Computed values

At the DFT (PBEsol) level, MgGa₂Te₄ (space group I422) shows a near-Fermi-level density of states (DOS, window half-width ≈ 0.2 eV) of 0.103 states/eV per atom.

At the DFT (r2SCAN) level, RuRh₈ (space group I4/mmm) shows a near-Fermi-level density of states (DOS, window half-width ≈ 0.2 eV) of 1.075 states/eV per atom.